First-principles data

With r²SCAN+rVV10, we obtain for Ga4Pb in I4/m (same cell size and shape as Al4Pb) a density of states within about 0.2 eV of the Fermi level of 0.389 states/eV per atom. With HSE06 hybrid DFT, we obtain for In2Ga2SbAs3 in Cm a mean electron effective mass of 0.03 m_e. With HSE06 hybrid DFT, we obtain for GaAlNP in R3m (at 4 GPa) a volume of 15 Å³/atom. With r2SCAN meta-GGA, we obtain for VMoN in P4/nmm (remark: without LO-TO splitting) a highest zone-center phonon frequency of 612 cm-1.